Calculated properties

## CdCl2-type NiI2
r²SCAN+U+rVV10 results
single-axis rms displacement u_rms (Ni, 298 K): 0.120 Å
single-axis rms displacement u_rms (I, 298 K): 0.120 Å

## TaSe3 [P2_1/m]
r²SCAN+rVV10 results
single-axis rms displacement u_rms (Ta, 298 K): 0.073 Å
single-axis rms displacement u_rms (Se, 298 K): 0.085 Å

## BaTm2NiO5 [Immm]
r²SCAN+U results
single-axis rms displacement u_rms (Ba, 298 K): 0.087 Å
single-axis rms displacement u_rms (Tm, 298 K): 0.061 Å
single-axis rms displacement u_rms (Ni, 298 K): 0.071 Å
single-axis rms displacement u_rms (O, 298 K): 0.086 Å

## Li4(OH)3Br [P2_1/m]
r2SCAN results
single-axis rms displacement u_rms (Li, 298 K): 0.147 Å
single-axis rms displacement u_rms (O, 298 K): 0.135 Å
single-axis rms displacement u_rms (H, 298 K): 0.200 Å
single-axis rms displacement u_rms (Br, 298 K): 0.150 Å

## Rb3Mn2Br2Cl5 [I4/mmm]
r²SCAN+U+rVV10 results
single-axis rms displacement u_rms (Rb, 298 K): 0.157 Å
single-axis rms displacement u_rms (Mn, 298 K): 0.112 Å
single-axis rms displacement u_rms (Br, 298 K): 0.153 Å
single-axis rms displacement u_rms (Cl, 298 K): 0.147 Å

## CaAuIn2 [Cmcm]
r2SCAN results
single-axis rms displacement u_rms (Ca, 298 K): 0.112 Å
single-axis rms displacement u_rms (Au, 298 K): 0.104 Å
single-axis rms displacement u_rms (In, 298 K): 0.101 Å

## ZnInAsTe [R3m]
r²SCAN+rVV10 results
single-axis rms displacement u_rms (Zn, 298 K): 0.124 Å
single-axis rms displacement u_rms (In, 298 K): 0.114 Å
single-axis rms displacement u_rms (As, 298 K): 0.106 Å
single-axis rms displacement u_rms (Te, 298 K): 0.106 Å

## NaP2 [C2/m]
r2SCAN results
single-axis rms displacement u_rms (Na, 298 K): 0.162 Å
single-axis rms displacement u_rms (P, 298 K): 0.114 Å

## CdGaON [Pca2_1]
r2SCAN results
single-axis rms displacement u_rms (Cd, 298 K): 0.091 Å
single-axis rms displacement u_rms (Ga, 298 K): 0.067 Å
single-axis rms displacement u_rms (O, 298 K): 0.088 Å
single-axis rms displacement u_rms (N, 298 K): 0.073 Å

## Ca3TeSe2 [P-3m1]
r²SCAN+rVV10 results
single-axis rms displacement u_rms (Ca, 298 K): 0.098 Å
single-axis rms displacement u_rms (Te, 298 K): 0.093 Å
single-axis rms displacement u_rms (Se, 298 K): 0.092 Å

## NaI3O8 [P-4]
r2SCAN results
single-axis rms displacement u_rms (Na, 298 K): 0.152 Å
single-axis rms displacement u_rms (I, 298 K): 0.111 Å
single-axis rms displacement u_rms (O, 298 K): 0.146 Å

## α-K2Te2
r²SCAN+rVV10 results
single-axis rms displacement u_rms (K, 298 K): 0.172 Å
single-axis rms displacement u_rms (Te, 298 K): 0.171 Å